Computed values

BiAlO3 in R-3 by r2SCAN meta-GGA → r2SCAN-calculated ε_inf 3.80
Rb(As₄O₆)(BF₄) in F4̄3m by r2SCAN meta-GGA → r2SCAN-calculated ε_inf 2.47
TlBi₁₅O₈F₃₂ in P1 by r2SCAN meta-GGA → r2SCAN-calculated ε_inf 3.91
(CO₂)₂(SO₃) in P2₁ by r2SCAN meta-GGA → r2SCAN-calculated ε_inf 2.14
AgTiO₂F in Ima2 by r2SCAN meta-GGA → r2SCAN-calculated ε_inf 5.55
BeGe₂₀Si₁₀N₄₀ in Pm by r2SCAN meta-GGA → r2SCAN-calculated ε_inf 4.64
K₁₂PdTi₁₁S₃₀ in P1 by r2SCAN meta-GGA → r2SCAN-calculated ε_inf 6.59
Pb2CdS3 in P21/m by r2SCAN meta-GGA → r2SCAN-calculated ε_inf 11.52
NaCuI₂ in P3m1 by r2SCAN meta-GGA → r2SCAN-calculated ε_inf 4.29
Li₂Ba₂Mg₂Al₂GeSiN₈ in P1 by r2SCAN meta-GGA → r2SCAN-calculated ε_inf 5.03
Ga₄As₂O₉ in P2/m by r2SCAN meta-GGA → r2SCAN-calculated ε_inf 3.88
AlGeAsO6 in P42nm by r2SCAN meta-GGA → r2SCAN-calculated ε_inf 3.81
Zn4Ga3Al5O16 in R32 by r2SCAN meta-GGA → r2SCAN-calculated ε_inf 3.45
CO₂ in Cmce by r2SCAN meta-GGA → r2SCAN-calculated ε_inf 2.01
CsBeVO4 in F-43m by r2SCAN meta-GGA → r2SCAN-calculated ε_inf 3.14
Sr₃PbSe₄ in Pm3̄m by r2SCAN meta-GGA → r2SCAN-calculated ε_inf 7.26
Zn2SbN3 in C2/m by r2SCAN meta-GGA → r2SCAN-calculated ε_inf 7.81
K₂ZnH₄ in Pnma by r2SCAN meta-GGA → r2SCAN-calculated ε_inf 2.89
SiS₂ in C2/c by r2SCAN meta-GGA → r2SCAN-calculated ε_inf 4.29
Cs2AcF5 in Pnma by r2SCAN meta-GGA → r2SCAN-calculated ε_inf 2.27
PbGaF₅ in P2₁2₁2₁ by r2SCAN meta-GGA → r2SCAN-calculated ε_inf 2.80
AgTeO₃ in P2₁/m by r2SCAN meta-GGA → r2SCAN-calculated ε_inf 5.05
KNaSi2 in I41/acd by r2SCAN meta-GGA → r2SCAN-calculated ε_inf 7.68
Ba₄Al₆O₁₂(O₂) in Fmm2 by r2SCAN meta-GGA → r2SCAN-calculated ε_inf 2.65
K₂BiS₂ in P2₁/c by r2SCAN meta-GGA → r2SCAN-calculated ε_inf 4.30
ordered Na₁.₅Li₀.₅O in Ibam by r2SCAN meta-GGA → r2SCAN-calculated ε_inf 2.81
CaPb₃W₄O₁₆ in P4̄ by r2SCAN meta-GGA → r2SCAN-calculated ε_inf 4.35
BeGaAsTe in P222₁ by r2SCAN meta-GGA → r2SCAN-calculated ε_inf 9.04
Zr₂TeO₆ in P2₁/c by r2SCAN meta-GGA → r2SCAN-calculated ε_inf 4.94
Mg₂Hg₇Se₂S₇ in Imm2 by r2SCAN meta-GGA → r2SCAN-calculated ε_inf 8.14
Tl₂ScSbSe₄ in R3̄m by r2SCAN meta-GGA → r2SCAN-calculated ε_inf 13.00
olivine-type Ca₂GeO₄ by r2SCAN meta-GGA → r2SCAN-calculated ε_inf 3.01